PbSc₂O₄ (Cmcm) by GGA-PBEsol → ΔHf -2.8 eV/atom
Ca₂Fe₃As₄ (Ibam) by r²SCAN → ΔHf -0.6 eV/atom